| crystal | space group | case | theory | result |
|---|---|---|---|---|
| hafnium zirconium tantalum sulfide (Hf₂ZrTaS₈) | C2/m | 2D form, number of layers: 2 | rVV10 | mean density of states in a window of roughly ±0.2 eV centred on EF 0.401 states/eV per atom |
| palladium silver thallium chloride (PdAgTl₂Cl₆) | Fm3̄m | neutral Tl monovacancy (V(Tl)), 40 atoms per supercell | PBEsol+DMFT | largest long-lived d-shell local moment in the paramagnetic state 0.194 μ_B; largest equal-time local magnetic moment of any d shell 1.051 μ_B |
| Ti-Cu-Ga compound Ti₃CuGa₃ | C2/m | neutral antisite Ti on the Ga sublattice (Ti(Ga)) (next to 1 Cu, 3 Ga and 7 Ti), 42 atoms per supercell | r²SCAN+SOC | mean density of states in a window of roughly ±0.4 eV centred on EF 0.691 states/eV per atom |
| Al₂Ga₃As₃Sb₂ | C2 | substitutional Se impurity at the As site (Se(As)) (next to 4 Al), 1 out of 9 | r²SCAN+D3(BJ)-ATM+SOC | computed max. energy gap near EF 0.418 eV; computed energy separation between the highest filled and lowest empty states 0.000 eV |